Computed values

## Cd2 S3 Te3 Zn4 (space group P3m1, no. 156)
PET-OMAD-S (machine-learned potential) results
ΔH<sub>f</sub>: -0.50 eV per atom

## Cu6InSn (space group P-6m2)
HSE results
ΔH<sub>f</sub>: -0.06 eV per atom

## HfTiZn4 (space group Pmmm)
GGA-PBEsol results
ΔH<sub>f</sub>: -0.22 eV per atom

## Y4Al2O (space group I4/mmm)
r²SCAN results
ΔH<sub>f</sub>: -1.15 eV per atom

## Cd7 S8 Zn1 (space group P3m1, no. 156)
GGA-PBEsol results
ΔH<sub>f</sub>: -0.65 eV per atom

## As4 Be1 Si2 Zn1 (space group I-4, no. 82)
PET-MAD-S 1.6 (machine-learned potential) results
ΔH<sub>f</sub>: -0.28 eV per atom

## GeAs2STe3 (space group R3m)
mBEEF results
remark: doubtful: it includes the strain energy of another functional's geometry
ΔH<sub>f</sub>: 0.01 eV per atom

## Ag9 Au1 (space group P4/mmm, no. 123)
HSE results
ΔH<sub>f</sub>: -0.01 eV per atom

## Ir1 La1 Sn3 (space group I4mm, no. 107)
r²SCAN results
ΔH<sub>f</sub>: -0.63 eV per atom

## Cu2 F6 Sr1 (space group P-31m, no. 162)
GGA-PBEsol results
ΔH<sub>f</sub>: -2.26 eV per atom

## Ti3RuRh2 (space group P4/mmm)
RPA@r2SCAN results
ΔH<sub>f</sub>: -0.74 eV per atom

## strontium aluminum niobate (space group I4/m, no. 87)
r²SCAN results
remark: doubtful
ΔH<sub>f</sub>: -3.30 eV per atom